Calculated properties

6H-SiC [P63mc], started as P63mc (form 2) by Vashishta (force field) → energy relative to the P63mc (form 1) phase 2.37 meV per atom
HfC [P63/mmc] by WC (remark: doubtful: it includes the strain energy of another functional's geometry) → energy relative to the P63mc (form 1) phase -288.4 meV per atom
zinc-blende ZnS [F-43m] by DFT (r2SCAN) (remark: doubtful: it includes the strain energy of another functional's geometry) → energy relative to the P63mc (form 1) phase -0.50 meV per atom